Simulation summary

## BrCl2Rb3 in P-3m1
PBEsol results
arithmetic mean of the Voigt and Reuss shear moduli: 7.93 GPa
Young's modulus E in the Hill approximation: 20.39 GPa
second-order elastic constant C11: 25.92 GPa
second-order elastic constant C12: 8.91 GPa
second-order elastic constant C13: 12.77 GPa

## Ga2La4O in I4/mmm
BLYP results
electronic DOS in a window of about ±0.2 eV centered on the Fermi energy: 0.820 states/eV per atom

## KAg2AlF6 in Fm-3m
PBEsol results
computed band gap: 2.24 eV

## Ba2TcH7 in Cm, +2.25% shear strain between [001] and [010]
r²SCAN results
remark: without LO-TO splitting
highest phonon wavenumber at q = 0 (without LO–TO splitting): 1941 cm^-1

## SrMgPt2Al in I-4m2
LDA results
electronic DOS in a window of about ±0.2 eV centered on the Fermi energy: 0.405 states/eV per atom

## Ba2CuNiO4 in C2/m, biaxially strained by -3% in the (001) plane, cell otherwise fixed
HSE06 results
frequency of the lowest Γ-point optical mode (negative values denote imaginary frequencies): 34.18 cm^-1

## V8Te3Se in I4mm
HSE06+D3(BJ) results
electronic DOS in a window of about ±0.4 eV centered on the Fermi energy: 0.536 states/eV per atom
energy of mixing ΔE_mix (reference states: V2Se and V2Te, both in space group P4/nmm): 11.52 meV/atom

## N3WY in Pmc21
HISS results
computed band gap: 3.01 eV

## NaLiK2S2 in C2
PBEsol+D3(BJ) results
conduction-band effective mass: 0.31 m0

## CoGeTa in P4/nmm, +0.75% [001] uniaxial strain
SevenNet-l3i5 (machine-learned potential) results
mean atomic volume: 14.5 Å³/atom

## CClF3 in Cmc21, under 6 GPa
HSE06+D3 results
computed band gap: 8.77 eV

## F2HfTe in R3m
PBEsol+D3(BJ)+SOC results
remark: without LO-TO splitting
highest phonon wavenumber at q = 0 (without LO–TO splitting): 507 cm^-1

## Al3La2Si in Pmm2
HISS results
arithmetic mean of the Voigt and Reuss shear moduli: 63.12 GPa
Young's modulus E in the Hill approximation: 148.4 GPa
ν (Hill average): 0.175
longitudinal wave speed cL in a polycrystal: 6.003 km s⁻¹
vt (polycrystal): 3.767 km s⁻¹
Debye temperature ΘD from the average sound velocity: 427.7 K

## Be2S3Te2Zn3 in R3m
r²SCAN results
mh* (harmonic average over directions): 0.347 m0

## AlNi6Zr in P4/mmm
EAM (force field) results
frequency of the lowest Γ-point optical mode (negative values denote imaginary frequencies): 113.4 cm^-1

## N2TeZr2 in P63/mmc, under 10 GPa
r²SCAN results
mean atomic volume: 15.7 Å³/atom

## Mg2Zn3S5 in R3m
r²SCAN results
enthalpy of formation: -1.25 eV per atom

## AlPt in Pmma
rev-vdW-DF2 results
electronic DOS in a window of about ±0.4 eV centered on the Fermi energy: 0.322 states/eV per atom

## Hf3NbCN2 in I4mm
HSEsol results
mean atomic volume: 12.9 Å³/atom

## Au2CaMg in P4/mmm
HSE06 results
mean atomic volume: 21.0 Å³/atom

## AlAsInSb in Pmm2, biaxially strained by -3.6% in the (100) plane, cell otherwise fixed
r²SCAN results
average distance from each atom to its closest neighbor: 2.528 angstrom
shortest As–X distance (X in the first shell): 2.468 angstrom
distance from As to its farthest first-shell neighbor: 2.593 angstrom

## Li2S2SiTe2Zn in C2
r2SCAN+SOC results
remark: doubtful
conduction-band effective mass: 0.33 m0

## HfSTe5TiZr in P1
r2SCAN+rVV10 results
remark: doubtful: it includes the strain energy of another functional's geometry
energy of mixing ΔE_mix (reference states: HfZrTiS6 and HfZrTiTe6, both in space group R3): 8.997 meV/atom

## Na4NbO12Ta3 in Im-3m
SevenNet-0 (machine-learned potential) results
enthalpy of formation: -2.61 eV per atom

## AlO3PSr3 in P63/mmc
PBEsol results
arithmetic mean of the Voigt and Reuss shear moduli: 27.57 GPa
Young's modulus E in the Hill approximation: 69.32 GPa
second-order elastic constant C11: 109.2 GPa
second-order elastic constant C12: 33.84 GPa
second-order elastic constant C13: 17.38 GPa

## CoFe2 in Cmmm
LDA (VWN) results
electronic DOS in a window of about ±0.2 eV centered on the Fermi energy: 0.578 states/eV per atom
degree of spin polarisation around EF: -17.96 %
maximum spin magnetic moment on a single atom: 2.628 μ_B

## BiK2Li4Sb in Pmm2
PBEsol results
frequency of the lowest Γ-point optical mode (negative values denote imaginary frequencies): 63.75 cm^-1

## WC-type SeZr
SevenNet-0 (machine-learned potential) results
enthalpy of formation: -1.20 eV per atom

## NiPd5 in Cmmm
HSE06 results
enthalpy of formation: -0.16 eV per atom

## InN2STi4 in P-6m2
r2SCAN+rVV10 results
electronic DOS in a window of about ±0.2 eV centered on the Fermi energy: 0.510 states/eV per atom

## Al4LaSc5 in P4/mmm
r²SCAN results
computed band gap: 0.00 eV

## CNTiW in I41md
r2SCAN+SOC results
mean atomic volume: 10.0 Å³/atom